Simulation summary

formula, case, method, remark, result
decomposition of SiH2I2* to SiHI2* + H* over silicon-terminated tetragonal MoSi2(112) with preadsorbed iodine (5.6 atoms/nm²), slab cell with a surface area of 1.24 nm², RPBE//rev-vdW-DF2, "the surface itself rearranges; the layer rearranges into a higher form than its reference, and a lower one may exist; the barrier may be far too high, as the path may not begin at the reactant's lowest pose; the search may have missed a lower arrangement of the layer", ETS − E(separately adsorbed products) 1.24 eV
H2O2(ads) → OOH(ads) + H(ads) on Ir(111) at a CO precoverage of 7.8 nm⁻², slab cell with a surface area of 1.03 nm², rev-vdW-DF2, "this method missed its lab check on clean surfaces' barriers; the layer rearranges into a higher form than its reference, and a lower one may exist; an adsorbed state may be short-lived", ETS − E(separately adsorbed products) 0.46 eV
reaction CH3C(C)C(C)CH3* → 2 CH3CC* on Ru/Si-terminated CsCl-type RuSi(110) precovered with 14.4 Si per nm², slab cell with a surface area of 0.97 nm², optB88-vdW//rev-vdW-DF2, "the same calculation in rev-vdW-DF2 missed its lab check on clean surfaces' barriers; the surface itself rearranges; the barrier may be too low, as DFT didn't follow the whole path", "ETS − E(separately adsorbed products) 2.06 eV; coverage-induced shift of the transition-state energy from its clean-surface value, both relative to the gas phase 1.02 eV"
reaction Si3H8* → SiH3SiH2* + SiH3* on Si-terminated CoSi2(111) precovered with 2.7 Me-amd per nm², "1.49 nm² cell, Me-amd: N,N'-dimethylacetamidinate", rev-vdW-DF2, "this method missed its lab check on clean surfaces' barriers; the layer rearranges into a higher form than its reference, and a lower one may exist; the layer has a lower arrangement that the search missed; the barrier may be too high, as the path starts above the reactants' lowest state", ETS − E(separately adsorbed products) 2.59 eV
reaction SiH3CH3* → CH3* + SiH3* on Si-terminated IrSi(011) (axes b < a < c) precovered with 8.9 CH3 per nm², slab cell with a surface area of 1.57 nm², rev-vdW-DF2, "this method missed its lab check on clean surfaces' barriers; the layer has a lower arrangement that the search missed; the barrier may be too high, as the path starts above the reactants' lowest state; counts from the reactant's rearranged layer; the top may be too high, as its layer is in a higher form than the reactant's; the barrier may be too low, as DFT didn't follow the whole path", "ETS − E(separately adsorbed products) 2.68 eV; transition-state level on the energy profile, with the gas-phase reactant as zero 2.64 eV"
SiH3Cl* → SiH2Cl* + H* on Ni/Si-terminated NiSi(111) with 1.9 (Cp) per nm² already adsorbed, slab cell with a surface area of 1.54 nm², optB88-vdW//rev-vdW-DF2, the same calculation in rev-vdW-DF2 missed its lab check on clean surfaces' barriers; the surface itself rearranges, "ETS − E(separately adsorbed products) 1.65 eV; transition-state level on the energy profile, with the gas-phase reactant as zero -0.19 eV"
dissociation step SiH3N(CH3)2(a) → N(CH3)2(a) + SiH3(a) on the Si-terminated NbSi2(10-12) slab with extra Si preadsorbed at an areal density of 13.7 nm⁻², slab cell with a surface area of 1.53 nm², optB88-vdW//rev-vdW-DF2, "the same calculation in rev-vdW-DF2 missed its lab check on clean surfaces' barriers; the surface itself rearranges; the layer rearranges into a higher form than its reference, and a lower one may exist; the layer has a lower arrangement that the search missed", ETS − E(separately adsorbed products) 1.15 eV
the reaction H2O2* → OOH* + H* on Rh(111) precovered with 1.9 (MeCp) per nm², 1.57 nm² cell, rev-vdW-DF2, this method missed its lab check on clean surfaces' barriers; an adsorbed state may be short-lived, ETS − E(separately adsorbed products) 0.84 eV
the reaction SiH3Cl* → SiH2Cl* + H* on Si-terminated tetragonal WSi2(112) precovered with 12.9 O per nm², 1.24 nm² cell, rev-vdW-DF2, this method missed its lab check on clean surfaces' barriers; the surface itself rearranges; may include a further rebuilding of the surface, "ETS − E(separately adsorbed products) 1.39 eV; transition-state level on the energy profile, with the gas-phase reactant as zero 0.75 eV"
hydrogen loss from adsorbed CH3CH2OH (CH3CH2OH* → CH3CHOH* + H*) on the Ru(0001) slab carrying 1.9 preadsorbed C5H4Me groups per nm², slab cell with a surface area of 1.59 nm², RPBE//rev-vdW-DF2, -, ETS − E(separately adsorbed products) 0.84 eV
HCHO* → CH2* + O* on acac-precovered Mo(110) (2.3 acac/nm²), "1.75 nm² cell, acac: acetylacetonate", RPBE//rev-vdW-DF2, the layer rearranges into a lower form than its reference; the layer has a lower arrangement that the search missed, ETS − E(separately adsorbed products) 2.36 eV
SiH3Cl* → SiH2Cl* + H* step on Si-terminated NiSi2(111) at a PF3 precoverage of 1.7 nm⁻², slab cell with a surface area of 1.15 nm², RPBE//rev-vdW-DF2, an adsorbed state may be short-lived, ETS − E(separately adsorbed products) 1.54 eV
"elementary step SiH3Cl* → SiH2Cl* + H* on CoSi(100) (Co/Si termination, Cl precoverage 8.5 nm⁻²)", slab cell with a surface area of 1.17 nm², r2SCAN+rVV10//rev-vdW-DF2, "the same calculation in rev-vdW-DF2 missed its lab check on clean surfaces' barriers; the surface itself rearranges; the layer rearranges into a higher form than its reference, and a lower one may exist; the slab's lower magnetic state isn't used", ETS − E(separately adsorbed products) 0.54 eV